Computed values

Crystal	Space group	Functional	Remark	Bulk modulus [GPa]
Sr2RuAuSi2	P-4m2	PET-MAD-S 1.6 (machine-learned potential)	doubtful: it relaxed to a cell whose proportions differ from the given one's by over 8%	32
Ca6SSe3Te2	C2/m	PET-OMAD-S (machine-learned potential)	-	47
LuPdAs	Pnma	PET-OMat-S (machine-learned potential)	-	109
BaSr2O3	P-3m1	PET-OMat-S (machine-learned potential)	-	76
CdHgZn6S8	P3m1	PBEsol	-	72
Sr2Cu	Pnnm	PBEsol	-	20
MgLaYAl	F-43m	MACE-MPA-0 (machine-learned potential)	-	50
WMn2Si	Fm-3m	LDA	-	315
Al3GaP2As2	Pmm2	PBEsol	-	79
SrCa3TeS3	Amm2	PBEsol	-	52
KLiCdTe2	I-4m2	PBEsol	-	21
LaHS2	P21/m	PET-MAD-S 1.6 (machine-learned potential)	doubtful: the cell is unstable against strain in DFT	43
Al2In2P3Sb	Pmm2	PET-OMat-S (machine-learned potential)	-	61
Ga5P3As2	Imm2	PBEsol	-	78
BaNi2Sn2O7	I4/mmm	SevenNet-0 (machine-learned potential)	not the ground state	152
LaPtSiN	P4/nmm	PET-OMat-S (machine-learned potential)	-	140